| formula | symmetry | case | functional | E_surf [J/m²] |
|---|---|---|---|---|
| (110)-oriented palladous sulfate surface | C2/c, no. 15 | terminated by half a plane of Pd over 2 O | r2SCAN | 0.4 |